Simulation summary

1. MnRh4Zn3 (No. 47): r2SCAN + spin-orbit coupling magnetic anisotropy constant 0.21 MJ/m³, magnetic anisotropy energy 0.14 meV per magnetic atom, magnetic anisotropy field 1.2 T, magnetic hardness parameter 1.20, bound on the energy product 36 kJ/m³